crystal; symmetry; system; theory; remark; result
AlN; -; Ge_Al-B_Al associate, 0 charge state, S = 1/2, symmetry close to C1; DFT-HSE06; this charge is never the stable one; "net unpaired spin on all aluminum atoms combined 0.14 electrons; net unpaired spin on all boron atoms combined 0.02 electrons; net unpaired spin on all germanium atoms combined 0.29 electrons; net unpaired spin on all nitrogen atoms combined 0.55 electrons"
alpha-Al2O3; R-3c; interstitial Rh, charge +1, spin 1, about S6 symmetry; PBEsol on HSE06 geometries; -; "net unpaired spin on all aluminum atoms combined 0.00 electrons; net unpaired spin on all oxygen atoms combined 0.60 electrons; net unpaired spin on all rhodium atoms combined 1.40 electrons"